DFT results

With harmonic transition-state theory on rev-vdW-DF2, we obtain for the reaction CH3C* → CH3* + C* on Ir(111) (remark: this method missed its lab check on barriers) a 200 °C forward rate constant, log10(k/s⁻¹) of -5.2, a 300 °C forward rate constant, log10(k/s⁻¹) of -1.9, a 400 °C forward rate constant, log10(k/s⁻¹) of 0.4 and a lg(k$_{rev}$/s⁻¹) at 300 °C, site-normalised, unit coverages of 5.4.